r2SCAN gives In2AuNi (No. 164) a formation enthalpy of -0.2 eV/atom.
the study of adsorption in HSE06+D4 (starting from r2SCAN's structures) gives W2Ba3O9 (01-12) (No. 167) a HSE06-D4 adsorption energy of OH of 2.02 eV.
r2SCAN+rVV10 predicts that Sr2ZnS3 (Pnma) has an elongation of the equilibrium crystal shape of 1.04, a Wulff shape flatness of 1.04, an area fraction of the dominant facet family in the Wulff shape of 28 %, a Wulff-shape surface energy Σγ_hkl A_hkl/ΣA_hkl of 0.71 J/m2, an energy of formation of a 5 nm nanocrystal of -1.823 eV/atom and a sphericity (Wulff construction) of 0.924.
r2SCAN+U+rVV10 gives Mn2CuO5 (20-1) (No. 15) an E_surf of 1.5 J/m2.
r2SCAN+rVV10 gives LiNbO2 (P63/mmc) a density ρ of 5.80 g/cm^3, a formation energy ΔE_cp relative to the most competing phases of -124 meV per atom and a cohesion energy of 6.18 eV/atom.
r2SCAN gives Ti6Sr2O11N2 (No. 12) a B_0 of 146 GPa.
HSE06 predicts that thortveitite-type cadmium diarsenate has a calculated E_g (direct) of 4.18 eV and a calculated electronic band gap E_g with SOC included of 3.69 eV.
r2SCAN predicts that Cu4O(AsO4)2 (P21/c) has a density ρ of 5.18 g/cm^3 and a cohesion energy of 4.13 eV/atom.